First-principles data

Formula & System & Theory & Remark & Activation free energy at 25 °C (largest rise from the reactants or any earlier minimum) [kJ mol⁻¹] & log10 k (Eyring, per bond, k in s⁻¹, 25 °C, 1 M etchant) \\
\hline
Si–O bond scission in aqueous Si(OH)$_{2}$F-OSi(OH)$_{3}$, a molecular model of SiO$_{2}$, by H2O with the aid of H$_{3}$PO$_{4}$ & microsolvated by 3 extra waters, 1 mol/L etchant, associative route & r2SCAN-D4/SMD//B3LYP-D4 & this method missed its lab check & 41.2 & 5.6 \\
the aqueous oxidation of the Ge-Si bond of Ge(GeH3)(SiH3)(OH)-SiH3 (a cluster model of SiGe) by HO2⁻ & 3 further explicit waters, etchant at 1 mol/L, multistep oxidation & ωB97M-V/C-PCM//B3LYP-D4 & this method missed its lab check; ωB97M-V's barriers for Ge and SiGe are far above those from measured etch rates & 45.6 & 4.8 \\